DFT results

Crystal & Symmetry & Case & Theory & Remark & Result \\
\hline
PtZn$_7$ & Fm-3m & +0.5% biaxial strain in the (110) plane & DFT (PBEsol) & doubtful: the k-mesh, or the interpolation on it, may be too coarse & strain energy per atom 0.245 meV atom⁻¹; average in-plane stress (tensile positive) 0.882 GPa \\
moganite (SiO$_2$) & - & +0.8% biaxial strain in the (010) plane & MACE-MPA-0 (machine-learned potential) & - & strain energy per atom 0.566 meV atom⁻¹; average in-plane stress (tensile positive) 0.916 GPa \\
Ba8Cu3Au3Zn2 & P1 & - & PET-OMat-S (machine-learned potential) & - & E$_f$ -0.3 eV atom⁻¹ \\
ZnCoS$_2$ & P-4m2 & on the lattice of ZnCoSe2 & rVV10 & - & maximum spin magnetic moment on a single atom 2.021 μB \\
Ba$_4$Cu$_2$Au & P-1 & P-1 order & DFT (PBEsol) & - & atomic volume 36 Å^3/atom \\
Ba$_3$Sc$_2$Cu$_2$O$_5$S$_2$ & I4/mmm & +0.5% biaxial strain in the (110) plane & MACE-MPA-0 (machine-learned potential) & - & strain energy per atom 0.401 meV atom⁻¹; average in-plane stress (tensile positive) 0.761 GPa \\
InBi & P4$_2$/mnm & - & B1WC & doubtful: the run may have ended in a false, metastable or unconverged electronic or spin state & computed smallest direct gap 0.307 eV \\
C$_{10}$H$_8$Br$_2$F$_2$N$_2$Pd & P-1 & at 0.5 GPa & HSEsol & - & computed E$_{gap}$ 3.4 eV \\
InGa$_3$P$_3$Sb & P3m1 & - & PET-MAD-S 1.6 (machine-learned potential) & without LO-TO splitting & highest Γ-point phonon frequency 376 cm^-1 \\
scheelite SrWO$_4$ & I4$_1$/a & +1.5% shear strain between [001] and [100] & GW (G₀W₀@HSE06) & - & computed smallest direct gap 7.126 eV \\
SrLi$_2$Se$_2$ & I4$_1$/amd & - & r2SCAN meta-GGA & - & hole effective mass (harmonic mean over directions) 0.599 m_0 \\
MnFe$_2$MgN & P4/mmm & -1% biaxial strain in the (001) plane & r2SCAN meta-GGA & doubtful: it relaxed to a cell whose proportions differ from the given one's by over 8% & atomic volume 12 Å^3/atom \\
CrRuFe2P4 & Pm & - & MACE-MPA-0 (machine-learned potential) & - & atomic volume 12 Å^3/atom \\
ZrFeRhTl & F-43m & - & DFT (PBEsol) & without LO-TO splitting & highest Γ-point phonon frequency 201 cm^-1 \\
HfZr3Se12 & Cm & - & HSE06+D3 & - & minimum first-shell distance around Se 2.332 Å; distance from Se to its farthest first-shell neighbor 2.876 Å \\
La$_2$Ni$_4$Al$_3$Si & P-4m2 & - & rVV10 & doubtful: it includes the strain energy of another functional's geometry & E$_f$ -0.6 eV atom⁻¹ \\